Calculated properties

Q: What does r2SCAN give for an O interstitial defect (O_i) in RuTi in Pm-3m (O at its preferred site, with 2 Ru and 4 Ti in its coordination shell)?
A: The closest O-Ru contact is 1.94 Å, the closest O-Ti contact is 2.12 Å and the shortest distance from O to any Ru site of the undistorted host lattice is 1.53 Å.